Calculated properties

Formula, Space group, System, Functional, Remark, Result
hafnium nitride (HfN), Fm3̄m, "isolated 1.8 nm thick (100) slab, 8-layer slab at 300 K, current in the [011] direction, from site projections within atomic spheres", r2SCAN meta-GGA, -, fraction of the ballistic conductance carried by layer 1 from the top (Hf/N) 11.7 %; fraction of the ballistic conductance carried by layer 2 from the top (Hf/N) 14.2 %; fraction of the ballistic conductance carried by layer 3 from the top (Hf/N) 11.5 %; fraction of the ballistic conductance carried by layer 4 from the top (Hf/N) 12.5 %
the reactant complex of the gas-phase abstraction Pt(CH3)3Cp + F → Pt(CH2)(CH3)2Cp + HF, -, doublet, ωB97X-D3(BJ), -, entropy relative to the separated reactants at 298 K and 1 bar -117.9 J/(mol K); length of the additional Pt-F bond between the two reactants 2.03 angstrom; Mayer bond order for the additional inter-reactant Pt-F bond 0.53; total Hirshfeld charge of the reactant 1 fragment 0.43 e; total spin population on the atoms of the first reactant 1.00
reaction Ru(acac)3* → Ru(CH3C(O)CC(CH3)O)(acac)2* + H* on Al-terminated RuAl(100) precovered with 11.2 H per nm², -, "1.61 nm² cell, acac: acetylacetonate", harmonic transition-state theory on rev-vdW-DF2, "this method missed its lab check on clean surfaces' barriers; the barrier may be far too high, as the path may not begin at the reactant's lowest pose; any barrier to entering the layer is left out; may be too fast, as any rise to the separated fragments isn't counted", "log10(reaction probability per collision from the gas) at 300 °C, site blocking by the layer ignored 0.0"
Mn at the Σ3(112)[11̄0] symmetric tilt GB in fcc Rh, -, "dopant on Rh site, 5.65 dopant atoms/nm²", DFT-LDA, the solute's site lies off the boundary plane, magnetic moment at the Mn solute site 2.61 μB